First-principles data

neutral Sn atom interacting with a neutral Pb atom in vacuum, lowest electronic state found, classical scattering by the repulsive part of the potential, Pb striking Sn at rest, by laboratory energy
functional: scalar-relativistic r²SCAN
remark: not checked against measurements
nuclear stopping cross-section ε_n at an incident energy of 275 eV: 747 eV Å²
nuclear stopping cross-section ε_n at an incident energy of 824 eV: 1500 eV Å²
nuclear stopping cross-section ε_n at an incident energy of 2745 eV: 2920 eV Å²
nuclear stopping cross-section ε_n at an incident energy of 8236 eV: 4900 eV Å²

neutral O atom interacting with a neutral Rh atom in vacuum, lowest electronic state found, classical scattering by the repulsive part of the potential, O striking Rh at rest, by laboratory energy
functional: scalar-relativistic r²SCAN
remark: not checked against measurements
nuclear stopping cross-section ε_n at an incident energy of 116 eV: 67.7 eV Å²
nuclear stopping cross-section ε_n at an incident energy of 347 eV: 126 eV Å²
nuclear stopping cross-section ε_n at an incident energy of 1155 eV: 220 eV Å²
nuclear stopping cross-section ε_n at an incident energy of 3466 eV: 301 eV Å²

neutral Zr atom interacting with a neutral Mo atom in vacuum, lowest electronic state found, classical scattering by the repulsive part of the potential, Zr striking Mo at rest, by laboratory energy
functional: scalar-relativistic r²SCAN
remark: not checked against measurements
nuclear stopping cross-section ε_n at an incident energy of 195 eV: 435 eV Å²
nuclear stopping cross-section ε_n at an incident energy of 585 eV: 875 eV Å²
nuclear stopping cross-section ε_n at an incident energy of 1951 eV: 1670 eV Å²
nuclear stopping cross-section ε_n at an incident energy of 5852 eV: 2610 eV Å²

an isolated pair of neutral Fe and Mo atoms, lowest electronic state found, classical scattering by the repulsive part of the potential, Mo striking Fe at rest, by laboratory energy
functional: scalar-relativistic r²SCAN
remark: not checked against measurements
nuclear stopping cross-section ε_n at an incident energy of 272 eV: 447 eV Å²
nuclear stopping cross-section ε_n at an incident energy of 815 eV: 880 eV Å²
nuclear stopping cross-section ε_n at an incident energy of 2718 eV: 1710 eV Å²
nuclear stopping cross-section ε_n at an incident energy of 8154 eV: 2710 eV Å²

neutral As atom interacting with a neutral Hf atom in vacuum, lowest electronic state found, classical scattering by the repulsive part of the potential, Hf striking As at rest, by laboratory energy
functional: scalar-relativistic r²SCAN
remark: not checked against measurements
nuclear stopping cross-section ε_n at an incident energy of 338 eV: 656 eV Å²
nuclear stopping cross-section ε_n at an incident energy of 1015 eV: 1260 eV Å²
nuclear stopping cross-section ε_n at an incident energy of 3382 eV: 2360 eV Å²
nuclear stopping cross-section ε_n at an incident energy of 10147 eV: 3980 eV Å²

an isolated pair of neutral Ru and Tl atoms, lowest electronic state found, classical scattering by the repulsive part of the potential, Ru striking Tl at rest, by laboratory energy
functional: scalar-relativistic r²SCAN
remark: not checked against measurements
nuclear stopping cross-section ε_n at an incident energy of 149 eV: 371 eV Å²
nuclear stopping cross-section ε_n at an incident energy of 448 eV: 720 eV Å²
nuclear stopping cross-section ε_n at an incident energy of 1495 eV: 1390 eV Å²
nuclear stopping cross-section ε_n at an incident energy of 4484 eV: 2340 eV Å²

neutral Li atom interacting with a neutral Re atom in vacuum, lowest electronic state found, classical scattering by the repulsive part of the potential, Re striking Li at rest, by laboratory energy
functional: scalar-relativistic r²SCAN
remark: not checked against measurements
nuclear stopping cross-section ε_n at an incident energy of 2783 eV: 402 eV Å²
nuclear stopping cross-section ε_n at an incident energy of 8349 eV: 659 eV Å²
nuclear stopping cross-section ε_n at an incident energy of 27831 eV: 1000 eV Å²
nuclear stopping cross-section ε_n at an incident energy of 83493 eV: 1270 eV Å²

neutral Zr atom interacting with a neutral Au atom in vacuum, lowest electronic state found, classical scattering by the repulsive part of the potential, Zr striking Au at rest, by laboratory energy
functional: scalar-relativistic r²SCAN
remark: not checked against measurements
nuclear stopping cross-section ε_n at an incident energy of 146 eV: 326 eV Å²
nuclear stopping cross-section ε_n at an incident energy of 439 eV: 645 eV Å²
nuclear stopping cross-section ε_n at an incident energy of 1463 eV: 1260 eV Å²
nuclear stopping cross-section ε_n at an incident energy of 4389 eV: 2100 eV Å²

neutral V atom interacting with a neutral Sb atom in vacuum, lowest electronic state found, classical scattering by the repulsive part of the potential, Sb striking V at rest, by laboratory energy
functional: scalar-relativistic r²SCAN
remark: not checked against measurements
nuclear stopping cross-section ε_n at an incident energy of 339 eV: 652 eV Å²
nuclear stopping cross-section ε_n at an incident energy of 1017 eV: 1190 eV Å²
nuclear stopping cross-section ε_n at an incident energy of 3390 eV: 2050 eV Å²
nuclear stopping cross-section ε_n at an incident energy of 10171 eV: 3190 eV Å²

neutral Cs atom interacting with a neutral Pb atom in vacuum, lowest electronic state found, classical scattering by the repulsive part of the potential, Pb striking Cs at rest, by laboratory energy
functional: scalar-relativistic r²SCAN
remark: not checked against measurements
nuclear stopping cross-section ε_n at an incident energy of 256 eV: 797 eV Å²
nuclear stopping cross-section ε_n at an incident energy of 768 eV: 1520 eV Å²
nuclear stopping cross-section ε_n at an incident energy of 2559 eV: 2910 eV Å²
nuclear stopping cross-section ε_n at an incident energy of 7677 eV: 4850 eV Å²

neutral Na atom interacting with a neutral Si atom in vacuum, lowest electronic state found, classical scattering by the repulsive part of the potential, Si striking Na at rest, by laboratory energy
functional: scalar-relativistic r²SCAN
remark: not checked against measurements
nuclear stopping cross-section ε_n at an incident energy of 222 eV: 258 eV Å²
nuclear stopping cross-section ε_n at an incident energy of 666 eV: 439 eV Å²
nuclear stopping cross-section ε_n at an incident energy of 2222 eV: 616 eV Å²
nuclear stopping cross-section ε_n at an incident energy of 6665 eV: 732 eV Å²

neutral H atom interacting with a neutral Os atom in vacuum, lowest electronic state found, classical scattering by the repulsive part of the potential, H striking Os at rest, by laboratory energy
functional: scalar-relativistic r²SCAN
remark: not checked against measurements
nuclear stopping cross-section ε_n at an incident energy of 101 eV: 1.24 eV Å²
nuclear stopping cross-section ε_n at an incident energy of 302 eV: 1.86 eV Å²
nuclear stopping cross-section ε_n at an incident energy of 1005 eV: 2.42 eV Å²
nuclear stopping cross-section ε_n at an incident energy of 3016 eV: 2.68 eV Å²

an isolated pair of neutral Rh atoms, lowest electronic state found, classical scattering by the repulsive part of the potential, Rh striking Rh at rest, by laboratory energy
functional: scalar-relativistic r²SCAN
remark: not checked against measurements
nuclear stopping cross-section ε_n at an incident energy of 200 eV: 457 eV Å²
nuclear stopping cross-section ε_n at an incident energy of 600 eV: 912 eV Å²
nuclear stopping cross-section ε_n at an incident energy of 2000 eV: 1800 eV Å²
nuclear stopping cross-section ε_n at an incident energy of 6000 eV: 2980 eV Å²

an isolated pair of neutral Al and Pb atoms, lowest electronic state found, classical scattering by the repulsive part of the potential, Al striking Pb at rest, by laboratory energy
functional: scalar-relativistic r²SCAN
remark: not checked against measurements
nuclear stopping cross-section ε_n at an incident energy of 113 eV: 96.4 eV Å²
nuclear stopping cross-section ε_n at an incident energy of 339 eV: 178 eV Å²
nuclear stopping cross-section ε_n at an incident energy of 1130 eV: 309 eV Å²
nuclear stopping cross-section ε_n at an incident energy of 3391 eV: 461 eV Å²

an isolated pair of neutral Br and Ba atoms, lowest electronic state found, classical scattering by the repulsive part of the potential, Ba striking Br at rest, by laboratory energy
functional: scalar-relativistic r²SCAN
remark: not checked against measurements
nuclear stopping cross-section ε_n at an incident energy of 272 eV: 721 eV Å²
nuclear stopping cross-section ε_n at an incident energy of 816 eV: 1310 eV Å²
nuclear stopping cross-section ε_n at an incident energy of 2719 eV: 2320 eV Å²
nuclear stopping cross-section ε_n at an incident energy of 8156 eV: 3650 eV Å²

neutral Pd atom interacting with a neutral Sn atom in vacuum, lowest electronic state found, classical scattering by the repulsive part of the potential, Sn striking Pd at rest, by laboratory energy
functional: scalar-relativistic r²SCAN
remark: not checked against measurements
nuclear stopping cross-section ε_n at an incident energy of 212 eV: 560 eV Å²
nuclear stopping cross-section ε_n at an incident energy of 635 eV: 1100 eV Å²
nuclear stopping cross-section ε_n at an incident energy of 2115 eV: 2040 eV Å²
nuclear stopping cross-section ε_n at an incident energy of 6346 eV: 3360 eV Å²

neutral Cu atom interacting with a neutral Cd atom in vacuum, lowest electronic state found, classical scattering by the repulsive part of the potential, Cd striking Cu at rest, by laboratory energy
functional: scalar-relativistic r²SCAN
remark: not checked against measurements
nuclear stopping cross-section ε_n at an incident energy of 277 eV: 556 eV Å²
nuclear stopping cross-section ε_n at an incident energy of 831 eV: 1050 eV Å²
nuclear stopping cross-section ε_n at an incident energy of 2769 eV: 1880 eV Å²
nuclear stopping cross-section ε_n at an incident energy of 8307 eV: 3050 eV Å²

neutral Ge atom interacting with a neutral La atom in vacuum, lowest electronic state found, classical scattering by the repulsive part of the potential, La striking Ge at rest, by laboratory energy
functional: scalar-relativistic r²SCAN
remark: not checked against measurements
nuclear stopping cross-section ε_n at an incident energy of 291 eV: 661 eV Å²
nuclear stopping cross-section ε_n at an incident energy of 874 eV: 1220 eV Å²
nuclear stopping cross-section ε_n at an incident energy of 2913 eV: 2250 eV Å²
nuclear stopping cross-section ε_n at an incident energy of 8738 eV: 3550 eV Å²

neutral Sc atom interacting with a neutral Xe atom in vacuum, lowest electronic state found, classical scattering by the repulsive part of the potential, Xe striking Sc at rest, by laboratory energy
functional: scalar-relativistic r²SCAN
remark: not checked against measurements
nuclear stopping cross-section ε_n at an incident energy of 392 eV: 763 eV Å²
nuclear stopping cross-section ε_n at an incident energy of 1176 eV: 1340 eV Å²
nuclear stopping cross-section ε_n at an incident energy of 3920 eV: 2220 eV Å²
nuclear stopping cross-section ε_n at an incident energy of 11761 eV: 3350 eV Å²

neutral H atom interacting with a neutral Li atom in vacuum, lowest electronic state found, classical scattering by the repulsive part of the potential, Li striking H at rest, by laboratory energy
functional: scalar-relativistic r²SCAN
remark: not checked against measurements
nuclear stopping cross-section ε_n at an incident energy of 788 eV: 37.4 eV Å²
nuclear stopping cross-section ε_n at an incident energy of 2365 eV: 29.8 eV Å²

neutral Zn atom interacting with a neutral Ge atom in vacuum, lowest electronic state found, classical scattering by the repulsive part of the potential, Zn striking Ge at rest, by laboratory energy
functional: scalar-relativistic r²SCAN
remark: not checked against measurements
nuclear stopping cross-section ε_n at an incident energy of 190 eV: 345 eV Å²
nuclear stopping cross-section ε_n at an incident energy of 570 eV: 661 eV Å²
nuclear stopping cross-section ε_n at an incident energy of 1900 eV: 1200 eV Å²
nuclear stopping cross-section ε_n at an incident energy of 5701 eV: 1840 eV Å²

neutral V atom interacting with a neutral Os atom in vacuum, lowest electronic state found, classical scattering by the repulsive part of the potential, Os striking V at rest, by laboratory energy
functional: scalar-relativistic r²SCAN
remark: not checked against measurements
nuclear stopping cross-section ε_n at an incident energy of 473 eV: 610 eV Å²
nuclear stopping cross-section ε_n at an incident energy of 1420 eV: 1230 eV Å²
nuclear stopping cross-section ε_n at an incident energy of 4734 eV: 2400 eV Å²
nuclear stopping cross-section ε_n at an incident energy of 14203 eV: 3930 eV Å²

an isolated pair of neutral Zn and Zr atoms, lowest electronic state found, classical scattering by the repulsive part of the potential, Zn striking Zr at rest, by laboratory energy
functional: scalar-relativistic r²SCAN
remark: not checked against measurements
nuclear stopping cross-section ε_n at an incident energy of 172 eV: 342 eV Å²
nuclear stopping cross-section ε_n at an incident energy of 515 eV: 629 eV Å²
nuclear stopping cross-section ε_n at an incident energy of 1717 eV: 1170 eV Å²
nuclear stopping cross-section ε_n at an incident energy of 5150 eV: 1870 eV Å²

an isolated pair of neutral H and Cs atoms, lowest electronic state found, classical scattering by the repulsive part of the potential, H striking Cs at rest, by laboratory energy
functional: scalar-relativistic r²SCAN
remark: not checked against measurements
nuclear stopping cross-section ε_n at an incident energy of 101 eV: 2.11 eV Å²
nuclear stopping cross-section ε_n at an incident energy of 302 eV: 2.80 eV Å²
nuclear stopping cross-section ε_n at an incident energy of 1008 eV: 3.33 eV Å²
nuclear stopping cross-section ε_n at an incident energy of 3023 eV: 3.23 eV Å²